Within r²SCAN, W in place of Co at the Σ3 (112)[1-10] symmetric tilt boundary of CaF2-structure CoSi2 (substituted for Co where the boundary is most open, one solute atom per 1.04 nm² of grain boundary) (remark: not checked against measurements) is found to have a segregation energy from its most stable form, off the lattice sites beside an empty Co site, in bulk CoSi2 (negative if bound) of -1.22 eV.